RPBE on r2SCAN geometries predicts that zirconium diffusion via vacancies in pentatitanium trisilicide (Ti5Si3) (P63/mcm) (on the Ti sublattice, in a pair with one Ti vacancy) (remark: not checked against measurements; a structure wasn't relaxed in its final electronic state) has an E_b(solute–vacancy), with E_b > 0 for attraction of 0.02 eV. PBEsol on r2SCAN geometries gives magnesium diffusion via vacancies in Mo3Al (Pm-3n) (on the Mo sublattice, in a pair with one Mo vacancy) (remark: not checked against measurements) an E_b(solute–vacancy), with E_b > 0 for attraction of 1.11 eV. r2SCAN gives Ru migration by the vacancy mechanism in Ni3Si (Pm-3m) (on Ni's site, paired with a vacancy of Ni) (remark: not checked against measurements) an E_b(solute–vacancy), with E_b > 0 for attraction of 0.15 eV. RPBE on r2SCAN geometries predicts that osmium diffusion via vacancies in hafnium mononitride (HfN) (Fm-3m) (on the N sublattice, in a pair with one N vacancy) (remark: not checked against measurements) has an E_b(solute–vacancy), with E_b > 0 for attraction of 0.07 eV. r2SCAN gives Re migration by the vacancy mechanism in V2AlC (P63/mmc) (on Al's site, paired with a vacancy of Al) (remark: not checked against measurements) an E_b(solute–vacancy), with E_b > 0 for attraction of -0.01 eV. PBEsol on r2SCAN geometries gives cadmium diffusion via vacancies in ruthenium monosilicide (RuSi) (Pm-3m) (on the Si sublattice, in a pair with one Si vacancy) (remark: not checked against measurements; may not be converged with the cell's size) an E_b(solute–vacancy), with E_b > 0 for attraction of -0.16 eV. RPBE on r2SCAN geometries predicts that Sb migration by the vacancy mechanism in NiSi2 (Fm-3m) (on Si's site, paired with a vacancy of Si) (remark: not checked against measurements) has an E_b(solute–vacancy), with E_b > 0 for attraction of 0.69 eV. optB86b-vdW on r2SCAN geometries gives Cr migration by the vacancy mechanism in IrAl (Pm-3m) (on Al's site, paired with a vacancy of Al) (remark: not checked against measurements) an E_b(solute–vacancy), with E_b > 0 for attraction of -0.09 eV. r2SCAN gives palladium diffusion via vacancies in Ti2AlC (P63/mmc) (on the Al sublattice, in a pair with one Al vacancy) (remark: not checked against measurements) an E_b(solute–vacancy), with E_b > 0 for attraction of 0.17 eV. RPBE on r2SCAN geometries gives chromium diffusion via vacancies in rhodium aluminide (RhAl) (Pm-3m) (on the Rh sublattice, in a pair with one Rh vacancy) (remark: not checked against measurements) an E_b(solute–vacancy), with E_b > 0 for attraction of 0.10 eV. optB86b-vdW on r2SCAN geometries gives Y migration by the vacancy mechanism in ZrN (Fm-3m) (on Zr's site, paired with a vacancy of Zr) (remark: not checked against measurements) an E_b(solute–vacancy), with E_b > 0 for attraction of 0.03 eV. RPBE on r2SCAN geometries gives platinum diffusion via vacancies in Ti2AlN (P63/mmc) (on the Al sublattice, in a pair with one Al vacancy) (remark: not checked against measurements) an E_b(solute–vacancy), with E_b > 0 for attraction of 0.03 eV. RPBE on r2SCAN geometries gives Ni migration by the vacancy mechanism in HfC (Fm-3m) (on C's site, paired with a vacancy of C) (remark: not checked against measurements) an E_b(solute–vacancy), with E_b > 0 for attraction of 0.16 eV. PBEsol on r2SCAN geometries predicts that vanadium diffusion via vacancies in hafnium diboride (HfB2) (P6/mmm) (on the Hf sublattice, in a pair with one Hf vacancy) (remark: not checked against measurements; may not be converged with the cell's size) has an E_b(solute–vacancy), with E_b > 0 for attraction of 0.33 eV. optB86b-vdW on r2SCAN geometries gives Cd migration by the vacancy mechanism in VN (P-6m2) (on V's site, paired with a vacancy of V) (remark: not checked against measurements; a structure wasn't relaxed in its final electronic state) an E_b(solute–vacancy), with E_b > 0 for attraction of 0.63 eV. PBEsol on r2SCAN geometries gives cadmium diffusion via vacancies in molybdenum phosphide (MoP) (P-6m2) (on the P sublattice, in a pair with one P vacancy) (remark: not checked against measurements) an E_b(solute–vacancy), with E_b > 0 for attraction of 0.05 eV.